First-principles data

r2SCAN, at 300 K with vibrations gives Lu2RuAl [P4/mmm] a mean atomic volume at room temperature (r²SCAN, lattice vibrations included) of 20.20 Å^3/atom.
r2SCAN, at 300 K with vibrations predicts that Y6Ge4SiTe [Cmcm] has a mean atomic volume at room temperature (r²SCAN, lattice vibrations included) of 23.95 Å^3/atom.
r2SCAN, at 300 K with vibrations predicts that Ti3Au2C2 [R-3m] has a mean atomic volume at room temperature (r²SCAN, lattice vibrations included) of 13.59 Å^3/atom.
r2SCAN, at 300 K with vibrations predicts that Hf3Au2C2 [R-3m] has a mean atomic volume at room temperature (r²SCAN, lattice vibrations included) of 15.82 Å^3/atom.